{"compound": "Co2IrW", "space_group": "#63", "system": "(110) surface plane, 9.1 Å film", "method": "r2SCAN+rVV10", "electronic density of states near the Fermi level (within about 0.2 eV) [states/eV per atom]": 0.661, "spin polarisation of the electronic states near the Fermi level [%]": -9.62, "maximum spin magnetic moment on a single atom [μB]": 1.533}
{"compound": "SnAg2BeTe3S", "space_group": "#1", "method": "PBEsol", "hole effective mass mh* harmonically averaged over directions [m_0]": 0.205, "alloy formation enthalpy from the I-4 parent compounds BeAg2SnS4 and BeAg2SnTe4 [meV atom⁻¹]": 15.04}